{"formula": "AgSn2", "sg": "Fm-3m", "case": "-1.6% biaxial strain in the (111) plane", "xc": "MS-B86bl", "D(E) averaged from about 0.2 eV below to about 0.2 eV above EF [states/eV per atom]": 0.469, "half-trace of the in-plane stress tensor (compression negative) [GPa]": 0.178}
{"formula": "Sn2GeSi5", "sg": "P3m1, no. 156", "case": "ε_biax = +1.6% in the (0001) plane, all other strains zero", "xc": "WC", "remark": "doubtful: the average over energy may be far from the value at the Fermi level itself, and can even change the other way", "D(E) averaged from about 0.2 eV below to about 0.2 eV above EF [states/eV per atom]": 0.093}
{"formula": "TiN", "sg": "Pm-3m", "xc": "HSE06", "D(E) averaged from about 0.2 eV below to about 0.2 eV above EF [states/eV per atom]": 0.308, "spin polarization P close to the Fermi level [%]": -21.97, "largest local magnetic moment (spin contribution) [μ_B]": 0.408}
{"formula": "ZrTe2", "sg": "R-3m", "xc": "TASK", "D(E) averaged from about 0.2 eV below to about 0.2 eV above EF [states/eV per atom]": 0.114}
{"formula": "Cu6AuAl", "sg": "P-6m2, no. 187", "xc": "r²SCAN", "remark": "doubtful", "D(E) averaged from about 0.2 eV below to about 0.2 eV above EF [states/eV per atom]": 0.235}
{"formula": "Sc2Zn", "sg": "I4/mmm, no. 139", "xc": "OFR2", "D(E) averaged from about 0.2 eV below to about 0.2 eV above EF [states/eV per atom]": 1.318, "average Fermi velocity [10⁵ m/s]": 1.970}
{"formula": "Mg4Pt2GaGe", "sg": "P-6m2", "xc": "r²SCAN", "D(E) averaged from about 0.2 eV below to about 0.2 eV above EF [states/eV per atom]": 0.148}
{"formula": "Nb4C3", "sg": "I4/mmm, no. 139", "case": "at the lattice parameters of W4C3", "xc": "r2SCAN+D3(BJ)", "D(E) averaged from about 0.2 eV below to about 0.2 eV above EF [states/eV per atom]": 0.373}